Simulation summary

| compound | space group | theory | remark | result |
|---|---|---|---|---|
| orthorhombic ScVO3 | Ibca | DFT (r2SCAN) | the magnetic order is undecided | largest local moment 1.55 μ_B; magnetization 0.42 T; FM stabilisation energy against the most favourable competing order 0.0 meV per magnetic atom |
| cubic Sr2CuFeO6 | Fm-3m | DFT (r2SCAN) | - | largest local moment 2.53 μ_B; magnetization 0.00 T; FM stabilisation energy against the most favourable competing order -25 meV per magnetic atom |
| monoclinic SrLaFeSnO6 | Pc | r2SCAN+U | - | largest local moment 4.01 μ_B; magnetization 0.00 T; FM stabilisation energy against the most favourable competing order -25 meV per magnetic atom |
| tetragonal ScMnRh2 | P4/mmm | DFT (r2SCAN) | - | largest local moment 3.97 μ_B; magnetization 0.86 T; modulus of the electron spin polarization P(EF) 17 %; FM stabilisation energy against the most favourable competing order 46 meV per magnetic atom |